HfFeGa5 (space group P4/mmm); r²SCAN; per-atom electron population of the occupied Ga(4p) states: 2.1; gallium 4p band centre (filled states only, Fermi level at zero): -4.34 eV
B4 Co3 O12 Pa1 (space group C2, #5); r2SCAN+U; per-atom electron population of the occupied B(2p) states: 1.0; VBM-referenced center of mass of the occupied B 2p partial DOS: -5.53 eV; per-atom electron population of the occupied O(2p) states: 4.9; VBM-referenced center of mass of the occupied O 2p partial DOS: -3.96 eV
Ag1 Ge2 La1 S6 (space group C2/c, #15); r²SCAN; per-atom electron population of the occupied Ag(4d) states: 9.8; VBM-referenced center of mass of the occupied Ag 4d partial DOS: -2.92 eV; per-atom electron population of the occupied La(5d) states: 1.7; per-atom electron population of the occupied La(4f) states: 0.2; VBM-referenced center of mass of the occupied La 4f partial DOS: -1.45 eV; per-atom electron population of the occupied Ge(4s) states: 1.2
Ag3 Ba4 Mg1 (space group Pmm2, #25); r²SCAN; per-atom electron population of the occupied Ba(5p) states: 6.0; barium 5p band centre (filled states only, Fermi level at zero): -14.49 eV; per-atom electron population of the occupied Ag(4d) states: 9.9; silver 4d band centre (filled states only, Fermi level at zero): -4.89 eV
As4 Bi6 Na1 O20 (space group P1̄, #2); r²SCAN; per-atom electron population of the occupied As(4p) states: 1.2; arsenic 4p band centre (filled states only, Fermi level at zero): -4.66 eV; per-atom electron population of the occupied O(2p) states: 5.0; oxygen 2p band centre (filled states only, Fermi level at zero): -2.41 eV
YMnFe (space group Imma); r²SCAN; per-atom electron population of the occupied Y(4d) states: 2.4; yttrium 4d band centre (filled states only, Fermi level at zero): -1.70 eV; per-atom electron population of the occupied Mn(3d) states: 5.5; manganese 3d band centre (filled states only, Fermi level at zero): -3.02 eV; per-atom electron population of the occupied Fe(3d) states: 6.7; iron 3d band centre (filled states only, Fermi level at zero): -2.45 eV
Ba3 Ga2 H6 O18 P6 (space group R3̄, #148); r²SCAN; per-atom electron population of the occupied H(1s) states: 1.1; VBM-referenced center of mass of the occupied H 1s partial DOS: -3.67 eV; per-atom electron population of the occupied P(3p) states: 1.5; VBM-referenced center of mass of the occupied P 3p partial DOS: -5.01 eV; per-atom electron population of the occupied O(2p) states: 5.1; VBM-referenced center of mass of the occupied O 2p partial DOS: -2.32 eV
LiAcO(TeO3) (space group P21/m); r²SCAN; per-atom electron population of the occupied Te(5p) states: 1.9; VBM-referenced center of mass of the occupied Te 5p partial DOS: -4.53 eV; per-atom electron population of the occupied O(2p) states: 4.9; VBM-referenced center of mass of the occupied O 2p partial DOS: -2.41 eV
C₁₇H₁₈N₂OS (space group P1̄, #2); r2SCAN+rVV10; per-atom electron population of the occupied N(2p) states: 3.6; VBM-referenced center of mass of the occupied N 2p partial DOS: -6.16 eV; per-atom electron population of the occupied S(3p) states: 4.4; VBM-referenced center of mass of the occupied S 3p partial DOS: -1.19 eV
Co1 Hf3 In1 (space group P2₁/m, #11); r²SCAN; per-atom electron population of the occupied In(5p) states: 2.4; indium 5p band centre (filled states only, Fermi level at zero): -2.69 eV
Ba2YCu3O6F (space group Pmmm); r2SCAN+U; per-atom electron population of the occupied O(2p) states: 5.2; VBM-referenced center of mass of the occupied O 2p partial DOS: -2.27 eV; per-atom electron population of the occupied F(2p) states: 5.7; VBM-referenced center of mass of the occupied F 2p partial DOS: -5.61 eV
Ca2RhIr3Sb4 (space group P-4m2); r²SCAN; per-atom electron population of the occupied Sb(5p) states: 3.5; antimony 5p band centre (filled states only, Fermi level at zero): -4.30 eV
As1 Mn1 Na1 O4 (space group Pnma, #62); r2SCAN+U; per-atom electron population of the occupied O(2p) states: 5.1; VBM-referenced center of mass of the occupied O 2p partial DOS: -3.57 eV
Au6 In2 La1 (space group Immm, #71); r²SCAN; per-atom electron population of the occupied La(5d) states: 2.0; lanthanum 5d band centre (filled states only, Fermi level at zero): -3.11 eV; per-atom electron population of the occupied La(4f) states: 0.2; lanthanum 4f band centre (filled states only, Fermi level at zero): -2.60 eV; per-atom electron population of the occupied Au(5d) states: 9.7; gold 5d band centre (filled states only, Fermi level at zero): -4.58 eV
MnRuSb6 (space group C2/m); r2SCAN+rVV10; per-atom electron population of the occupied Sb(5p) states: 3.3; antimony 5p band centre (filled states only, Fermi level at zero): -3.06 eV
Cu1 In6 La1 (space group P4/mmm, #123); r²SCAN; per-atom electron population of the occupied In(5s) states: 1.1; indium 5s band centre (filled states only, Fermi level at zero): -6.23 eV; per-atom electron population of the occupied In(5p) states: 2.1; indium 5p band centre (filled states only, Fermi level at zero): -3.50 eV